PBE predicts that trigonal Pb3S2Se [P-3m1] (remark: without LO-TO splitting) has a highest Γ-point phonon frequency of 220 1/cm.
PET-OMat-S (machine-learned potential) predicts that orthorhombic AuAg2CuIn12 [Pmm2] (remark: without LO-TO splitting) has a highest Γ-point phonon frequency of 154 1/cm.